DFT results

r2SCAN with HSE06 band edges run on olivine-type Ca2SiS4, S-on-Si antisite finished: zero phonon line (hole capture at charge -1) = 2.24 eV, relaxation energy (hole capture at charge -1) = 1.14 eV, mean phonon energy (hole capture at charge -1) = 18 meV, lower bound on the Huang Rhys factor (hole capture at charge -1) = 63.0, classical barrier to nonradiative capture (hole capture at charge -1) = 0.27 eV, emission peak if radiative (hole capture at charge -1) = 1.10 eV